First-principles data

ωB97M-V/SMD//B3LYP-D4 run on intermediate minimum along the reaction coordinate for Al–O scission by HF in the water-solvated Al2O3 model cluster AlCl2(H2O)-OAl(OH)2(H2O), 3 further explicit waters, etchant at 1 mol/L, a path on which the metal first binds the new group; at this point: with the bond whole and a new group other than water on the metal finished: Al-O Wiberg bond order (bond to the leaving group) = 0.37, intrinsic atomic orbital (IAO) charge on the Al center = 1.25 e, IAO charge on the leaving O = -0.89 e, Al-F WBO (newly formed bond) = 0.46
HSE06-D3(BJ)//r²SCAN+rVV10 run on Si0.5Ge0.5(100), with OH on each dimer's Si and H on its Ge, on alternate sides of the row, reaction O-H* + ZnEt2 → O-ZnEt* + C2H6 (first ligand exchange), 1.22 nm² cell (remark: r2SCAN+rVV10 missed its lab check on barriers; one random arrangement of the alloy) finished: Ea from the adsorbed state = 0.84 eV, TS energy vs. separated reactants = -0.01 eV, reverse barrier height with respect to the products in their adsorbed state = 1.71 eV, overall activation energy, largest rise from any state to a later one, with desorption included = 0.84 eV
r2SCAN run on amorphous In-Ga-Zn oxide (In:Ga:Zn = 3:2:1), O atom (bonded to 4 In; 2.96 Å from the defect) at interstitial H (charge -1; as H on metal; nearest metals Ga at 1.6 Å, In at 2.3 Å, Zn at 2.7 Å, In at 2.8 Å and In at 3.3 Å) (remark: not checked against measurements; a learned potential made the glass; usually not the lowest form at this charge; without the cell's charged background, about 0.2 eV higher per unit of positive charge; with the core hole its sign may differ) finished: ΔEB(O 1s, initial state) with respect to the pristine-film O average = -0.20 eV, O 1s BE shift (initial state only, same atom, defective minus pristine) = -0.10 eV
LDA run on monolayer SnGeTe2 in the SnS structure, Ge and Te on top, Sn and Te at the bottom, relaxed from a polar start (remark: not checked against measurements) finished: armchair lattice parameter aac = 4.385 Å, a_zigzag = 4.292 Å, thickness between the outermost atomic planes = 3.03 Å, polar metal displacement (armchair direction) = 0.201 Å, in-plane 2D polarization = 236 pC/m, V(top vacuum) − V(bottom vacuum) = -0.298 V
rev-vdW-DF2 run on reaction Ti(N(CH3)2)4* → Ti(N(CH3)2)3* + N(CH3)2* on Si-terminated C54-TiSi2(111) precovered with 8.8 Si per nm², 1.82 nm² cell (remark: this method missed its lab check on clean surfaces' barriers; the barrier may be far too high, as the path may not begin at the reactant's lowest pose; the search may have missed a lower arrangement of the layer) finished: Ea from the adsorbed reactant = 0.53 eV, transition-state energy referenced to the vapor-phase reactant = -1.14 eV
PBEsol on r²SCAN geometries run on ZrB2 in P6/mmm, Na hopping between interstitial positions (remark: not checked against measurements) finished: activation energy for migration within the (001) plane = 0.76 eV, activation energy for migration in three dimensions = 2.03 eV
rev-vdW-DF2//r²SCAN+rVV10 run on hydroxylated ZnO(10-10) (wurtzite) with 3.0 terminal OH, 3.0 bridging OH and 3.0 H2O per square nanometre, reaction O-H* + Sn(NMe2)4 → O-Sn(NMe2)3* + HNMe2 (first ligand exchange), 1.34 nm² cell (remark: r2SCAN+rVV10 missed its lab check on barriers; a barrierless path may exist) finished: Ea from the adsorbed state = 0.00 eV, TS energy vs. separated reactants = -1.03 eV, reverse barrier height with respect to the products in their adsorbed state = 0.10 eV, overall activation energy, largest rise from any state to a later one, with desorption included = 0.31 eV
LAK on r²SCAN geometries run on AlAs (F-43m) with Mg on 1.56% of the Al sites (3.4×10²⁰ cm⁻³), periodic array of neutral dopants, at the undoped r2SCAN lattice, no spin-orbit coupling (remark: the same calculation in HSE06 missed its lab check) finished: computed bandgap shift of the undoped host with the same number of holes and a uniform compensating background = 0.011 eV, hole optical effective mass (undoped host, same hole concentration, jellium background) = 0.554 m_0, unscreened Drude plasma frequency of the pure host with equivalent jellium-compensated hole doping = 0.922 eV
vdW-DF2 run on Cp2Mg/Ir(111), bare surface, coverage 0.98 per nm², reacted: split into MgC5H5 (on Ir) and C5H5 (on Ir), 5 Mg-C bonds opened (remark: the same calculation in r2SCAN+rVV10 missed its lab check; other products may be lower) finished: ΔE_ads, reactive, from the gas phase (exothermic < 0) = -2.01 eV
HSE06 run on zinc-blende ZnS in F-43m, N on the S site, net spin 1 μB at charge +2 and 0 μB at charge +1 (remark: it has rearranged away from the named sites; such barriers missed their lab check, and real ones can be far lower) finished: classical barrier to hole trapping by the defect in charge state +1, from configuration-coordinate curves = 0.24 eV
DD-PBE0 on HSE06 geometries run on MgO in Fm-3m, Li on Mg's site next to a vacancy of O, charge 0, spin 1/2, about C4v symmetry, nucleus: O with 6 Mg at 2.09 to 2.11 Å, 6.33 Å from the atom with the most spin, mean of 4 alike finished: isotropic ¹⁷O hyperfine constant A_iso = -1.05 MHz, anisotropic part b of the ¹⁷O hyperfine interaction (A∥ = a_iso + 2b) = -0.12 MHz, nuclear quadrupole coupling constant of ¹⁷O = -0.07 MHz, net unpaired spin inside the atomic Voronoi polyhedron = 0.001 electrons
DD-r²SCAN run on α-quartz SiO2, Li-C pair (Li_i–C_O), net spin 1 μB at charge 0 and 0 μB at charge -1 (remark: such barriers missed their lab check, and real ones can be far lower) finished: classical electron capture barrier at charge 0 from the configuration coordinate diagram = 1.85 eV, Marcus-theory energy barrier to electron capture, initial charge 0 = 1.86 eV